DFT results

* Pmmn CuTe(001) on P4/nmm PbBrF(001): r2SCAN+rVV10 shortest distance across 3.83 Å, interface dipole -0.269 eV